{"compound": "Ti3Pt3GeSi2", "space_group": "P-6", "method": "PW91", "ΔE_f [eV per atom]": -0.89}
{"compound": "delta-tungsten mononitride", "space_group": "P-6m2", "method": "revPBE", "remark": "doubtful: it includes the strain energy of another functional's geometry", "ΔE_f [eV per atom]": 0.08, "expt.": "formation enthalpy = -24.5 kJ/mol, or -0.127 eV/atom (δ, WC-type, 298 K)"}
{"compound": "CuGaF₄ (copper gallium fluoride)", "space_group": "Cmmm", "method": "PBE+D3(BJ)", "ΔE_f [eV per atom]": -1.95}
{"compound": "ordered Sn₀.₁Si₀.₄Ge₀.₅", "space_group": "R3m", "method": "LDA", "remark": "doubtful: it includes the strain energy of another functional's geometry", "ΔE_f [eV per atom]": 0.09}
{"compound": "SnFeH₂ (tin iron hydride)", "space_group": "Cmmm", "method": "PBEsol", "ΔE_f [eV per atom]": 0.47}
{"compound": "ordered TlGaSe₀.₅Te₁.₅", "space_group": "Cmmm", "method": "revPBE", "remark": "doubtful: it includes the strain energy of another functional's geometry", "ΔE_f [eV per atom]": -0.42}
{"compound": "Rb₂MnO₃ (rubidium manganese oxide)", "space_group": "Cmce", "method": "PBE+U", "ΔE_f [eV per atom]": -1.79}
{"compound": "GdPt₂GeSi", "space_group": "P4/nmm", "method": "PBE+U", "ΔE_f [eV per atom]": -0.98}
{"compound": "intermetallic Ti₂Nb₂Co₅Ni", "space_group": "P4/mmm", "method": "SevenNet-0 (machine-learned potential)", "ΔE_f [eV per atom]": -0.23}
{"compound": "GeBiSbSe4", "space_group": "R3m", "method": "optB88-vdW", "ΔE_f [eV per atom]": -0.06}
{"compound": "intermetallic NiAuCuAl", "space_group": "F-43m", "method": "r2SCAN+rVV10", "remark": "doubtful: it includes the strain energy of another functional's geometry", "ΔE_f [eV per atom]": -0.21}
{"compound": "Si3Ge13", "space_group": "P3m1", "method": "r2SCAN+SOC", "remark": "doubtful: it includes the strain energy of another functional's geometry", "ΔE_f [eV per atom]": 0.02}